Relaxed structures from a DFT study of Fe on Ge's site at the 30° Shockley partial in Ge (Fd-3m)

They can include metastable forms and reference structures, such as a clean host or a free molecule. Learned potentials proposed many of the starting structures, and made any amorphous part.

The defect in the dipole's cell (FeGe575, charge -2, net moment 2.1 μB), relaxed in r2SCAN:
576
Lattice="21.4749 -19.7064 0.976 20.3655 19.7064 -0.8394 0 0 16.0607" pbc="T T T"
Ge 12.512 9.429 -0.344
Ge 28.773 10.248 -0.273
Ge 17.224 6.149 -0.163
Ge 26.499 6.957 -0.18
Ge 19.524 9.421 -0.151
Ge 26.474 9.407 -0.193
Ge 14.85 10.25 -0.219
Ge 14.869 12.722 -0.205
Ge 17.281 3.689 -0.089
Ge 24.252 3.682 -0.071
Ge 24.192 6.137 -0.131
Ge 19.546 6.962 -0.132
Ge 21.844 10.236 -0.144
Ge 21.849 12.695 -0.117
Ge 17.21 13.534 -0.132
Ge 24.166 13.513 -0.142
Ge 17.264 15.998 -0.056
Ge 24.203 15.97 -0.076
Ge 21.948 2.86 -0.047
Ge 19.61 16.812 -0.027
Ge 19.749 -0.416 0.09
Ge 15.2 0.406 0.078
Ge 22.049 0.404 0.069
Ge 12.935 -0.43 0.162
Ge 12.97 -2.901 0.293
Ge 26.895 -2.869 0.262
Ge 31.652 -3.626 0.421
Ge 10.747 -6.304 0.464
Ge 31.639 -6.108 0.509
Ge 10.74 -3.897 0.463
Ge 8.41 -7.027 0.588
Ge 6.14 -2.897 0.703
Ge 33.968 -2.727 0.693
Ge 6.2 -0.412 0.877
Ge 3.944 0.426 0.974
Ge 41.283 -0.423 1.114
Ge 38.996 0.414 1.161
Ge 4.229 2.885 1.195
Ge 6.598 3.686 1.273
Fe 34.25 -0.441 1.398
Ge 6.647 6.153 1.363
Ge 34.575 3.754 1.513
Ge 34.583 6.193 1.547
Ge 8.996 6.943 1.576
Ge 11.344 10.283 1.633
Ge 13.711 6.139 1.745
Ge 29.966 7 1.684
Ge 29.946 9.44 1.702
Ge 9.6 -0.653 1.798
Ge 11.437 2.81 1.754
Ge 32.297 2.902 1.764
Ge 13.755 3.672 1.837
Ge 27.674 6.145 1.814
Ge 16.039 6.966 1.828
Ge 16.026 9.432 1.8
Ge 25.315 10.225 1.823
Ge 25.313 12.675 1.844
Ge 18.462 2.864 1.942
Ge 25.428 2.862 1.935
Ge 20.775 3.681 1.948
Ge 27.724 3.69 1.875
Ge 20.715 6.138 1.885
Ge 23.029 6.954 1.876
Ge 23.003 9.409 1.86
Ge 18.355 10.246 1.852
Ge 18.367 12.709 1.876
Ge 20.696 13.522 1.899
Ge 25.563 0.405 2.026
Ge 20.746 15.981 1.971
Ge 23.071 16.806 1.956
Ge 16.289 -0.42 2.139
Ge 23.26 -0.419 2.064
Ge 30.15 -0.384 2.06
Ge 11.749 0.384 2.143
Ge 18.589 0.409 2.095
Ge 18.762 -16.818 2.191
Ge 21.081 -15.987 2.17
Ge 21.137 -13.528 2.248
Ge 21.07 -3.691 2.208
Ge 16.421 -2.876 2.228
Ge 23.382 -2.874 2.211
Ge 16.522 -12.691 2.309
Ge 23.463 -12.71 2.26
Ge 16.524 -10.241 2.335
Ge 23.48 -10.248 2.292
Ge 18.835 -9.42 2.292
Ge 25.808 -9.435 2.338
Ge 18.812 -6.966 2.279
Ge 25.798 -6.97 2.318
Ge 21.125 -6.147 2.266
Ge 14.129 -3.713 2.297
Ge 28.093 -3.683 2.31
Ge 14.172 -6.167 2.351
Ge 28.126 -6.148 2.395
Ge 9.581 -3.01 2.437
Ge 30.412 -2.823 2.369
Ge 30.492 -10.277 2.502
Ge 11.897 -9.465 2.462
Ge 11.882 -7.025 2.484
Ge 32.348 0.542 2.524
Ge 32.836 -6.934 2.552
Ge 7.255 -6.22 2.614
Ge 35.167 -6.085 2.739
Ge 7.277 -3.781 2.656
Ge 35.184 -3.58 2.754
Ge 7.574 0.375 2.8
Ge 37.569 -2.853 2.921
Ge 2.829 -0.428 2.976
Ge 0.546 0.417 3.033
Ge 37.785 -0.387 3.133
Ge 35.513 0.523 3.217
Ge 7.8 2.825 3.261
Ge 35.712 2.949 3.505
Ge 10.176 6.081 3.619
Ge 33.433 7.007 3.576
Ge 10.171 3.584 3.688
Ge 31.119 3.861 3.705
Ge 31.101 6.271 3.701
Ge 12.51 6.945 3.724
Ge 12.513 9.432 3.669
Ge 28.791 10.231 3.739
Ge 26.511 6.963 3.828
Ge 26.48 9.414 3.819
Ge 14.843 10.271 3.784
Ge 14.853 12.755 3.787
Ge 14.952 2.856 3.889
Ge 28.884 2.879 3.881
Ge 17.274 3.681 3.928
Ge 24.26 3.68 3.939
Ge 17.218 6.143 3.852
Ge 24.204 6.136 3.881
Ge 19.541 6.959 3.882
Ge 19.523 9.42 3.861
Ge 21.845 10.236 3.869
Ge 21.857 12.696 3.893
Ge 17.2 13.542 3.879
Ge 24.177 13.513 3.869
Ge 24.224 15.973 3.932
Ge 28.915 0.408 4.02
Ge 21.956 2.861 3.965
Ge 17.245 16.008 3.951
Ge 19.59 16.816 3.989
Ge 19.798 -0.414 4.091
Ge 26.647 -0.418 4.089
Ge 15.075 0.402 4.126
Ge 22.098 0.406 4.069
Ge 22.216 -16.817 4.166
Ge 17.649 -15.954 4.23
Ge 24.555 -15.989 4.188
Ge 17.595 -3.696 4.234
Ge 24.563 -3.696 4.242
Ge 19.897 -2.87 4.205
Ge 12.768 -0.457 4.24
Ge 17.679 -13.506 4.297
Ge 24.619 -13.527 4.271
Ge 19.991 -12.691 4.265
Ge 26.958 -12.715 4.336
Ge 19.997 -10.236 4.296
Ge 22.315 -9.423 4.297
Ge 15.345 -6.975 4.345
Ge 22.294 -6.966 4.283
Ge 17.65 -6.15 4.289
Ge 24.615 -6.154 4.309
Ge 12.972 -2.904 4.314
Ge 26.878 -2.867 4.278
Ge 13.068 -10.269 4.438
Ge 26.986 -10.245 4.359
Ge 15.366 -9.425 4.354
Ge 29.337 -6.943 4.429
Ge 29.325 -9.427 4.481
Ge 10.7 -6.176 4.488
Ge 31.673 -6.074 4.525
Ge 10.683 -3.712 4.494
Ge 31.689 -3.577 4.45
Ge 8.407 -7.027 4.603
Ge 6.184 -2.928 4.708
Ge 34.078 -2.803 4.828
Ge 6.4 -0.461 4.822
Ge 4.098 0.406 4.937
Ge 32.286 0.657 5.043
Ge 41.197 -0.418 5.149
Ge 38.9 0.427 5.207
Ge 4.253 2.876 5.197
Ge 34.456 -0.372 5.259
Ge 6.613 3.678 5.268
Ge 6.657 6.149 5.367
Ge 34.581 3.81 5.519
Ge 32.288 3.015 5.649
Ge 34.587 6.235 5.574
Ge 9.002 6.942 5.585
Ge 11.345 10.281 5.648
Ge 29.959 7.007 5.748
Ge 29.945 9.445 5.744
Ge 11.406 2.792 5.784
Ge 13.701 6.127 5.763
Ge 27.665 6.152 5.835
Ge 16.031 6.962 5.838
Ge 16.021 9.433 5.802
Ge 25.314 10.221 5.837
Ge 13.738 3.655 5.858
Ge 27.713 3.699 5.88
Ge 20.717 6.138 5.895
Ge 23.031 6.953 5.886
Ge 23.002 9.408 5.872
Ge 18.354 10.242 5.861
Ge 18.37 12.706 5.88
Ge 25.308 12.671 5.865
Ge 20.7 13.522 5.905
Ge 30.242 -0.364 5.975
Ge 18.467 2.864 5.953
Ge 25.42 2.865 5.959
Ge 20.778 3.682 5.96
Ge 20.754 15.982 5.973
Ge 23.082 16.808 5.958
Ge 16.326 -0.421 6.103
Ge 23.227 -0.419 6.114
Ge 18.617 0.409 6.076
Ge 25.517 0.409 6.092
Ge 18.75 -16.811 6.22
Ge 21.076 -15.985 6.193
Ge 21.066 -3.69 6.226
Ge 16.426 -2.877 6.234
Ge 23.377 -2.873 6.229
Ge 21.132 -13.525 6.265
Ge 16.532 -12.677 6.323
Ge 23.458 -12.703 6.279
Ge 23.481 -10.242 6.308
Ge 18.838 -9.415 6.31
Ge 18.811 -6.962 6.301
Ge 25.806 -6.961 6.332
Ge 21.123 -6.146 6.285
Ge 14.135 -3.716 6.318
Ge 28.104 -3.662 6.322
Ge 11.579 0.358 6.266
Ge 16.527 -10.23 6.352
Ge 25.811 -9.426 6.356
Ge 11.886 -7.03 6.447
Ge 14.178 -6.17 6.359
Ge 28.137 -6.133 6.407
Ge 30.435 -2.803 6.39
Ge 30.494 -10.278 6.516
Ge 11.897 -9.466 6.451
Ge 32.836 -6.937 6.575
Ge 7.248 -6.227 6.635
Ge 9.549 -3.001 6.586
Ge 7.254 -3.79 6.704
Ge 35.179 -6.136 6.783
Ge 35.214 -3.662 6.86
Ge 2.888 -0.423 6.923
Ge 7.393 0.411 6.922
Ge 37.58 -2.872 6.959
Ge 0.598 0.417 6.99
Ge 37.745 -0.404 7.226
Ge 9.531 -0.648 7.259
Ge 7.764 2.846 7.294
Ge 35.446 0.454 7.37
Ge 35.658 2.918 7.496
Ge 10.167 6.084 7.637
Ge 33.429 7.025 7.604
Ge 10.152 3.591 7.71
Ge 31.156 3.717 7.729
Ge 31.136 6.174 7.722
Ge 12.504 6.943 7.739
Ge 12.514 9.427 7.683
Ge 26.498 6.959 7.848
Ge 26.474 9.409 7.836
Ge 14.852 10.245 7.803
Ge 28.774 10.248 7.757
Ge 14.876 12.716 7.815
Ge 14.968 2.854 7.9
Ge 28.87 2.895 7.892
Ge 17.282 3.688 7.938
Ge 17.225 6.148 7.861
Ge 24.192 6.138 7.899
Ge 19.547 6.962 7.894
Ge 19.524 9.421 7.873
Ge 21.845 10.236 7.883
Ge 21.849 12.695 7.908
Ge 17.217 13.524 7.893
Ge 24.167 13.512 7.885
Ge 29.058 0.447 7.986
Ge 21.947 2.861 7.983
Ge 24.25 3.684 7.958
Ge 17.277 15.985 7.969
Ge 24.203 15.97 7.95
Ge 19.619 16.81 8.001
Ge 19.748 -0.415 8.121
Ge 26.757 -0.41 8.077
Ge 15.201 0.405 8.108
Ge 22.047 0.405 8.1
Ge 22.232 -16.818 8.175
Ge 24.57 -15.992 8.192
Ge 19.888 -2.87 8.222
Ge 12.936 -0.431 8.193
Ge 17.614 -15.979 8.251
Ge 17.661 -13.521 8.317
Ge 24.625 -13.53 8.278
Ge 19.979 -12.703 8.283
Ge 26.965 -12.724 8.346
Ge 19.994 -10.244 8.312
Ge 22.313 -9.425 8.313
Ge 22.298 -6.965 8.298
Ge 17.639 -6.147 8.307
Ge 24.621 -6.149 8.323
Ge 17.585 -3.692 8.252
Ge 24.568 -3.688 8.255
Ge 12.97 -2.902 8.323
Ge 26.89 -2.864 8.293
Ge 26.988 -10.251 8.372
Ge 15.36 -9.426 8.373
Ge 15.333 -6.977 8.365
Ge 29.329 -6.946 8.446
Ge 13.048 -10.239 8.462
Ge 29.324 -9.431 8.496
Ge 10.748 -6.306 8.496
Ge 31.664 -6.085 8.547
Ge 10.741 -3.898 8.493
Ge 31.667 -3.589 8.483
Ge 8.411 -7.027 8.618
Ge 6.14 -2.899 8.731
Ge 34.041 -2.827 8.883
Ge 6.201 -0.413 8.9
Ge 3.945 0.426 8.995
Ge 41.299 -0.425 9.132
Ge 39.018 0.419 9.187
Ge 4.231 2.884 9.224
Ge 6.599 3.685 9.303
Ge 34.271 -0.385 9.385
Ge 6.647 6.152 9.393
Ge 34.568 3.765 9.55
Ge 34.584 6.204 9.585
Ge 8.996 6.94 9.605
Ge 29.958 7.014 9.726
Ge 29.943 9.451 9.74
Ge 11.346 10.272 9.663
Ge 9.598 -0.653 9.826
Ge 11.436 2.808 9.784
Ge 32.263 2.995 9.776
Ge 13.712 6.136 9.773
Ge 27.668 6.154 9.848
Ge 16.03 9.422 9.823
Ge 13.755 3.67 9.867
Ge 27.715 3.7 9.908
Ge 20.714 6.14 9.915
Ge 16.041 6.959 9.853
Ge 23.028 6.955 9.907
Ge 23.002 9.41 9.889
Ge 18.358 10.239 9.879
Ge 25.315 10.226 9.853
Ge 18.373 12.7 9.904
Ge 25.312 12.676 9.874
Ge 20.7 13.518 9.927
Ge 18.462 2.866 9.972
Ge 25.422 2.866 9.968
Ge 20.775 3.683 9.979
Ge 20.752 15.977 10.001
Ge 23.076 16.805 9.984
Ge 23.252 -0.417 10.099
Ge 30.098 -0.391 10.069
Ge 18.589 0.411 10.127
Ge 25.551 0.41 10.065
Ge 18.765 -16.816 10.225
Ge 21.086 -15.987 10.2
Ge 21.066 -3.69 10.238
Ge 23.377 -2.873 10.241
Ge 16.289 -0.418 10.17
Ge 11.748 0.383 10.172
Ge 21.137 -13.528 10.277
Ge 16.525 -12.688 10.344
Ge 23.463 -12.71 10.291
Ge 23.48 -10.248 10.322
Ge 18.835 -9.42 10.323
Ge 18.812 -6.966 10.31
Ge 25.799 -6.969 10.347
Ge 21.124 -6.147 10.297
Ge 14.129 -3.711 10.328
Ge 28.085 -3.679 10.342
Ge 16.421 -2.875 10.259
Ge 16.524 -10.239 10.368
Ge 25.809 -9.433 10.369
Ge 14.172 -6.165 10.383
Ge 28.127 -6.145 10.427
Ge 30.406 -2.822 10.423
Ge 32.255 0.635 10.412
Ge 30.493 -10.28 10.532
Ge 11.896 -9.46 10.503
Ge 11.881 -7.022 10.52
Ge 9.581 -3.01 10.466
Ge 32.843 -6.948 10.589
Ge 7.255 -6.222 10.645
Ge 7.276 -3.782 10.686
Ge 35.192 -6.16 10.791
Ge 7.57 0.374 10.828
Ge 35.238 -3.692 10.869
Ge 37.609 -2.894 10.964
Ge 2.841 -0.429 10.999
Ge 0.562 0.414 11.056
Ge 37.903 -0.436 11.184
Ge 35.643 0.386 11.311
Ge 7.799 2.823 11.291
Ge 35.701 2.871 11.499
Ge 10.175 6.077 11.648
Ge 33.436 6.997 11.621
Ge 10.169 3.581 11.718
Ge 31.097 6.281 11.741
Ge 12.514 9.42 11.7
Ge 31.11 3.873 11.754
Ge 12.509 6.937 11.753
Ge 14.853 10.234 11.818
Ge 28.789 10.233 11.778
Ge 14.875 12.701 11.832
Ge 14.951 2.856 11.92
Ge 28.877 2.885 11.912
Ge 17.217 6.143 11.883
Ge 24.201 6.138 11.914
Ge 19.541 6.959 11.914
Ge 26.508 6.966 11.864
Ge 19.523 9.42 11.893
Ge 26.478 9.416 11.852
Ge 21.844 10.236 11.9
Ge 21.857 12.696 11.925
Ge 17.212 13.517 11.914
Ge 24.177 13.513 11.9
Ge 21.955 2.863 11.998
Ge 17.274 3.682 11.959
Ge 24.259 3.682 11.975
Ge 17.264 15.977 12
Ge 24.224 15.973 11.964
Ge 19.603 16.806 12.023
Ge 19.797 -0.413 12.125
Ge 26.651 -0.415 12.121
Ge 22.097 0.407 12.106
Ge 28.92 0.415 12.055
Ge 22.219 -16.82 12.197
Ge 24.557 -15.99 12.218
Ge 19.896 -2.869 12.236
Ge 15.074 0.403 12.158
Ge 17.634 -15.987 12.261
Ge 17.669 -13.529 12.329
Ge 24.619 -13.529 12.301
Ge 19.983 -12.705 12.296
Ge 19.991 -10.247 12.326
Ge 22.31 -9.429 12.327
Ge 22.291 -6.97 12.313
Ge 17.65 -6.15 12.32
Ge 24.611 -6.156 12.339
Ge 17.594 -3.696 12.265
Ge 24.556 -3.697 12.27
Ge 12.971 -2.903 12.346
Ge 26.869 -2.867 12.308
Ge 12.766 -0.456 12.271
Ge 26.958 -12.718 12.366
Ge 26.985 -10.248 12.389
Ge 15.366 -9.425 12.387
Ge 15.345 -6.975 12.378
Ge 13.07 -10.275 12.476
Ge 29.323 -9.433 12.511
Ge 29.334 -6.95 12.459
Ge 10.697 -6.172 12.522
Ge 10.682 -3.709 12.526
Ge 31.691 -3.598 12.489
Ge 8.406 -7.025 12.638
Ge 31.672 -6.092 12.556
Ge 6.184 -2.927 12.739
Ge 34.084 -2.847 12.874
Ge 6.399 -0.461 12.854
Ge 4.097 0.405 12.97
Ge 32.351 0.61 12.985
Ge 41.246 -0.429 13.183
Ge 38.971 0.412 13.245
Ge 4.252 2.874 13.229
Ge 34.509 -0.431 13.325
Ge 6.612 3.675 13.298
Ge 6.655 6.145 13.397
Ge 34.602 3.734 13.55
Ge 34.599 6.181 13.602
Ge 9 6.936 13.615
Ge 32.3 2.965 13.66
Ge 11.342 10.268 13.677
Ge 11.405 2.792 13.815
Ge 13.7 6.126 13.796
Ge 29.963 7 13.792
Ge 16.024 9.424 13.846
Ge 29.946 9.44 13.781
Ge 13.737 3.654 13.889
Ge 27.718 3.698 13.919
Ge 20.716 6.139 13.928
Ge 27.667 6.151 13.869
Ge 16.032 6.957 13.875
Ge 23.029 6.954 13.919
Ge 23 9.409 13.904
Ge 18.356 10.238 13.898
Ge 25.312 10.223 13.871
Ge 18.373 12.701 13.923
Ge 25.306 12.672 13.897
Ge 20.702 13.519 13.941
Ge 30.286 -0.377 13.978
Ge 18.466 2.865 13.985
Ge 25.424 2.864 13.992
Ge 20.777 3.683 13.992
Ge 20.757 15.979 14.012
Ge 23.083 16.808 13.992
Ge 16.325 -0.421 14.134
Ge 23.236 -0.419 14.147
Ge 18.615 0.41 14.109
Ge 25.531 0.407 14.13
Ge 21.076 -15.988 14.222
Ge 18.754 -16.822 14.252
Ge 21.132 -13.529 14.296
Ge 23.457 -12.706 14.309
Ge 23.479 -10.245 14.337
Ge 18.835 -9.422 14.341
Ge 18.81 -6.967 14.33
Ge 21.122 -6.149 14.315
Ge 14.134 -3.716 14.348
Ge 21.066 -3.691 14.257
Ge 28.093 -3.669 14.343
Ge 16.425 -2.877 14.265
Ge 23.377 -2.874 14.261
Ge 11.577 0.359 14.297
Ge 16.53 -12.692 14.354
Ge 16.525 -10.242 14.382
Ge 25.808 -9.431 14.385
Ge 25.802 -6.965 14.36
Ge 14.177 -6.169 14.39
Ge 28.132 -6.14 14.435
Ge 30.422 -2.821 14.414
Ge 30.491 -10.286 14.547
Ge 11.897 -9.467 14.482
Ge 11.885 -7.03 14.478
Ge 32.831 -6.955 14.608
Ge 9.547 -2.998 14.617
Ge 7.246 -6.225 14.668
Ge 7.253 -3.788 14.736
Ge 35.183 -6.181 14.804
Ge 35.213 -3.726 14.891
Ge 37.576 -2.885 14.983
Ge 2.893 -0.424 14.964
Ge 0.605 0.413 15.037
Ge 7.39 0.412 14.956
Ge 37.775 -0.413 15.219
Ge 9.529 -0.646 15.292
Ge 7.763 2.846 15.325
Ge 35.466 0.318 15.511
Ge 35.662 2.823 15.54
Ge 33.436 7.005 15.623
Ge 10.151 3.591 15.741
Ge 10.166 6.085 15.669
Ge 31.19 3.66 15.772
Ge 31.153 6.132 15.751
Ge 12.504 6.944 15.772
Ge 14.967 2.855 15.931
Ge 28.888 2.882 15.921
Ge 29.113 0.437 16.018
Ge 26.794 -0.414 16.106
Ge 22.23 -16.821 16.206
Ge 24.567 -15.995 16.223
Ge 17.597 -15.998 16.281
Ge 17.658 -13.537 16.348
Ge 24.622 -13.534 16.309
Ge 19.975 -12.71 16.314
Ge 19.992 -10.25 16.342
Ge 22.312 -9.428 16.343
Ge 22.298 -6.967 16.328
Ge 17.638 -6.15 16.337
Ge 17.586 -3.694 16.282
Ge 24.571 -3.689 16.285
Ge 19.889 -2.872 16.253
Ge 26.961 -12.731 16.376
Ge 26.981 -10.261 16.402
Ge 15.36 -9.431 16.4
Ge 15.333 -6.98 16.394
Ge 24.621 -6.15 16.353
Ge 13.051 -10.254 16.484
Ge 29.314 -9.445 16.525
Ge 29.315 -6.966 16.473
